Calculated properties

When BaCaZn2Cd2 in P-3m1 is calculated with r2SCAN+SOC, the DOS near E_F (about ±0.2 eV) is 0.791 states/eV per atom.
We ran PET-MAD-S 1.6 (machine-learned potential) on CaMg2Hg2 in I4/mmm and found that its lowest optical phonon frequency at Γ (imaginary shown as negative) is 52.82 cm⁻¹.